First-principles data

At the r²SCAN+U shifted to the HSE06 gap level, monoclinic Fe4Nb2O9 [Cc] shows a refractive index at long wavelengths of 2.26, an electronic permittivity of 5.10, a refractive index at 589 nm of 2.39, a birefringence at long wavelengths of 0.098, a birefringence at 589 nm of 0.128 and an onset of direct absorption at 1 per μm of 2.58 eV.